Simulation summary

With hybrid DFT (HSE06), we obtain for a (100)-oriented surface of tetragonal Al<sub>2</sub>CaSe<sub>4</sub> [I422] (7.4 Å thick film) an ionization energy of 6.86 eV.
Calculations on a (001) thin film of HfMo<sub>2</sub>Nb<sub>6</sub> (around 9 Å in thickness, indices relative to the ordered structure's axes, outermost Nb exchanged for Ti) with PBEsol+SOC yield a mean density of states in a window of roughly ±0.2 eV centred on E<sub>F</sub> of 1.017 states/eV per atom.